Computed values

GaPt2Y, (10-10)-cut slab, ca. 11 Å thick, in the ordered crystal's own setting
functional: hybrid DFT (HSE06)
calculated band gap: 0.00 eV